tetragonal Fe2VF6 [P42/mnm] by r²SCAN+U → density 4.13 g/cm³, energy above competing phases 2 meV/atom
cubic La3Co2Ga3O12 [Ia-3d] by r²SCAN → density 6.32 g/cm³, energy above competing phases 58 meV/atom, cohesive energy 5.69 eV/atom
orthorhombic LiGe3N4 [Imm2] by r²SCAN+rVV10 → density 4.54 g/cm³, energy above competing phases 140 meV/atom, cohesive energy 4.41 eV/atom
alpha-NF3 by rev-vdW-DF2 → density 1.97 g/cm³, energy above competing phases -476 meV/atom